Calculated properties

Crystal; Space group; Theory; Free-carrier plasma energy without interband screening [eV]; Lowest of the three principal unscreened plasma energies [eV]; Lowest bulk plasmon energy [eV]; Quasi-static Q_LSPR (−ε1/ε2) at 633 nm; Solar absorptance at zero transmittance [%]; Daylight transmittance of a 10 nm film [%]
Mg5Zr; P4/mmm; r2SCAN; 4.77; 3.68; 12.27; 0.94; 24; 16